{"compound": "hydroxyl-terminated wurtzite ZnO(0001) with bridging OH at a surface density of 5.6 nm⁻²", "system": "Ga atom (in C2H6GaO; bonded to O and C, and to 2 O of the surface) of the adsorbed product of the step O-GaEt2* + H2O → O-GaEt(OH)* + C2H6 (earlier: GaEt3 binds at O-H and loses Et as C2H6), coverage 0.92 per nm²", "method": "r²SCAN+rVV10", "remark": "the slab has an unscreened polarization field; the product may have lower forms", "bond length Ga-O [Å]": 1.91, "bond length Ga-C [Å]": 1.96, "shortest bond length Ga-O (to the surface) [Å]": 1.81, "longest bond length Ga-O (to the surface) [Å]": 1.95, "height above the adsorbate-free surface's top heavy atom [Å]": 1.3}
{"compound": "α-cristobalite SiO2(101) with 4.9 single silanols per nm²", "system": "Ga atom (bonded to O of the surface) of reacted GaMe (split into GaHO (with OH from the slab, with no bond to the surface) and CH3 (on Si)), coverage 0.61 per nm²", "method": "r²SCAN+rVV10", "remark": "other products may be lower", "bond length Ga-O (to the surface) [Å]": 1.87, "height above the adsorbate-free surface's top heavy atom [Å]": 2.2}